Computed values

Within DFT-PBEsol, Ag₂CuIn [F-43m, cubic] is found to have a N(E) within ~0.2 eV of EF of 0.267 states/eV per atom, an average vF of 13.18 10⁵ m/s, an intraband plasma frequency ωp (isotropic average) of 8.565 eV, an orientation-averaged ρλ product of 8.942 10⁻¹⁶ Ω m², a C11 of 165.6 GPa and a C12 of 93.18 GPa.

Within AM05, Pt₅InAs [P4/mmm, tetragonal] is found to have a formation energy from the elements of -0.35 eV per atom.

Mg₄ZnS₂Se₃ [Imm2, orthorhombic] ((001) plane strained biaxially by -1.5%) was studied in DFT-r2SCAN, where its volume equals 23.8 Å3/atom.

Within DFT-PBEsol, YAuInGa₄ [P4/mmm, tetragonal] (remark: without LO-TO splitting) is found to have a highest-frequency Γ mode without LO–TO splitting of 196 1/cm.

Within PET-OMat-S (machine-learned potential), MgTiCuZn [F-43m, cubic] (P = 20 GPa) (remark: without LO-TO splitting) is found to have a highest-frequency Γ mode without LO–TO splitting of 353 1/cm.

Within SOGGA, RbNaHgF₆ [P312, trigonal] (constrained to the CsNaHgF₆ lattice) is found to have a N(E) within ~0.2 eV of EF of 1.230 states/eV per atom.

CaPt₃B₂ [P6/mmm, hexagonal] was studied in RPA@r2SCAN, where its formation energy from the elements equals -0.53 eV per atom.

HgZn₄S₄Se [Imm2, orthorhombic] was studied in DFT-r2SCAN, where its electron effective mass equals 0.16 m_e.